First-principles data

crystal; symmetry; case; method; remark; result
gas-phase reaction InCpMe2 → InMe2 + Cp; -; -; a collision-limit estimate on ωB97M-V//PBE0-D3(BJ); not checked against measurements; "log10 of the upper limit to the high-pressure-limit rate constant (s⁻¹) at 200 °C -8.3; log10 of the upper limit to the high-pressure-limit rate constant (s⁻¹) at 300 °C -3.4; log10 of the upper limit to the high-pressure-limit rate constant (s⁻¹) at 400 °C 0.0"
amorphous Si4O5N2; -; one NH3 molecule, at one cell's lowest site, centred 2.41 Å from the nearest atom of the undisturbed glass, closest contact H to O 1.53 Å; PBE0-D3(BJ) on r2SCAN+rVV10 geometries; "not checked against measurements; a learned potential made the glass; bonds of the glass change"; E_sol (vs. free gas, < 0 if bound) -1.24 eV
bare Co(0001); -; full inhibitor layer of bis(dimethylamino)dimethylsilane (bound by SiMe2(NMe2)2 → SiC6H17N2* + ½ H2), 1.47 nm² cell, 0.7 molecules per nm²; r2SCAN+rVV10; another form might fill its gaps; "mean silicon-cobalt bond length to the surface 2.83 angstrom; mean carbon-cobalt bond length to the surface 2.04 angstrom; mean nitrogen-cobalt bond length to the surface 2.19 angstrom; average Bader partial charge of the largest surface-bound fragment of a molecule -0.36 e; supercell dipole moment change from the uninhibited surface, positive when the positive end points to the vacuum 1.13 e Å"
MgO; Fm-3m; recoiling Mg atom, bonded to 6 O, 184-atom cell at 0 K, kicked about 3° off [100], 3° from pointing at a bonded neighbour, on a line that passes 0.1 Å from the O atom 2.1 Å ahead; r2SCAN molecular dynamics; "this method missed its lab check in oxides; from the kinematics of one head-on collision with a free atom"; "kinematic threshold energy Eth of incident Xe ions for any lasting lattice damage 212 eV; minimum incident electron energy to transfer the threshold displacement energy (any surviving defect) 726 keV"
amorphous SiCN:H with a hydrogen content of 39 at.% (simulation cell Si36N22C28H54); -; one Ne atom, static structure, most stable location in one simulation box, center-to-nearest-atom distance in undisturbed glass: 2.41 Å, shortest contact: Ne···H 2.54 Å; r2SCAN+rVV10; the glass is a bond-switching model; "atoms-in-molecules (AIM) charge on neon -0.02 e; max. glass-atom displacement 0.20 angstrom; strain energy E_strain of the host glass 0.01 eV"
second transition state in the aqueous cleavage of the Si-O bond of Si(OH)3-OH by HF; -; "2 further explicit waters, etchant at 1 mol/L, associative path; at this point: 2 H transfers"; B3LYP-D4/C-PCM; -; "Si–O(leaving group) distance 1.754 angstrom; magnitude of the imaginary wavenumber 460 1/cm"
clean Mo(110); -; "reaction [C4H10O3P]* + Ru(tmm)(CO)3 → [C4H10O3P]Ru(tmm)(CO)2* + CO (Ru(tmm)(CO)3 = tricarbonyl(trimethylenemethane)ruthenium) at a full inhibitor layer of butylphosphonic acid (bound by BuPO3H2 → PC4H10O3* + ½ H2; 5.9 per nm²), in-plane cell area 1.54 nm²"; rev-vdW-DF2//r2SCAN+rVV10; "not checked against measurements; from a constrained structure, not a true saddle"; "transition-state energy referenced to the reactants at infinite separation 7.44 eV; reaction barrier from the adsorbed state 7.70 eV"
amorphous In-Ga-Zn-O (In:Ga:Zn = 3:1:1); -; Zn atom (bonded to 4 O at 1.99 to 2.08 Å), defect-free, melt-quenched sample 4; HSE06 on r2SCAN geometries; "such values missed their lab check; a learned potential made the glass"; ⁶⁷Zn NMR quadrupolar coupling parameter C_Q 11.1 MHz